According to r2SCAN+rVV10//rev-vdW-DF2, the reaction MoF5(g) + 5/8 Si2Cl6(g) + 15/8 H2(g) → Mo(s) + 5/4 SiF4(g) + 15/4 HCl(g) (remark: this method missed its lab check, putting depositions too far uphill) has a ΔE_rxn (electronic) of -2.99 eV, a ΔG_rxn (200 °C, each gas at 1 bar) of -3.78 eV, a ΔG_rxn (300 °C, each gas at 1 bar) of -3.94 eV and a ΔG_rxn (400 °C, each gas at 1 bar) of -4.10 eV. According to rev-vdW-DF2, Ir(CH2CHCH2)3(g) + 9 NH3(g) → Ir(s) + 9 HCN(g) + (33/2) H2(g) (remark: this method missed its lab check, putting depositions too far uphill) has a ΔE_rxn (electronic) of 18.14 eV, a ΔG_rxn (200 °C, each gas at 1 bar) of 4.64 eV, a ΔG_rxn (300 °C, each gas at 1 bar) of 2.60 eV and a ΔG_rxn (400 °C, each gas at 1 bar) of 0.52 eV.